| Formula | Symmetry | System | Method | Calculated E_gap [eV] |
|---|---|---|---|---|
| Pt-Sn compound Pt8Sn | I4/mmm | - | HSE12s | 0.00 |
| VSiSb | P4/nmm | (100) surface, 5.3 Å film | HSE | 0.00 |